{"formula": "HgPbBaO2Br2", "sg": "Cm", "xc": "r2SCAN", "CBM effective mass [m_0]": 0.79}
{"formula": "ordered Hf0.5Zr0.5B2", "sg": "P6/mmm", "xc": "HSEsol+SOC", "near-Fermi-level density of states (DOS, window half-width ≈ 0.4 eV) [states/eV per atom]": 0.080}
{"formula": "ordered Sc0.5Al0.5N", "sg": "P-4m2", "xc": "optB86b-vdW", "volume [Å3/atom]": 12.4}
{"formula": "SrPt4Ge2", "sg": "P42/mnm", "case": "neutral Sr vacancy, 28-atom cell, from the pure elements", "xc": "PET-OMat-S (machine-learned potential)", "E_form [eV]": 2.80}